Computed values

crystal & symmetry & functional & remark & result & measured \\
\hline
IrPtGe & F-43m & HSE06 & - & electronic DOS in a window of about ±0.2 eV centered on the Fermi energy 0.255 states/eV per atom; mean carrier speed at the Fermi energy 12.07 10⁵ m/s & - \\
tetragonal Ti$_2$FeH$_2$ & I4/mmm & LDA & - & electronic DOS in a window of about ±0.2 eV centered on the Fermi energy 0.294 states/eV per atom & - \\
InGa3P3Bi & R3m & LDA & - & electronic DOS in a window of about ±0.2 eV centered on the Fermi energy 0.339 states/eV per atom & - \\
hcp nickel & - & HSE06 & doubtful: the cell isn't fully relaxed & electronic DOS in a window of about ±0.2 eV centered on the Fermi energy 0.394 states/eV per atom; degree of spin polarisation around E$_F$ -42.87 %; maximum spin magnetic moment on a single atom 0.907 μ_B & Ni (fcc, Fm-3m): ordered moment 0.6 μB (for Ni, 0 K, neutron diffraction) \\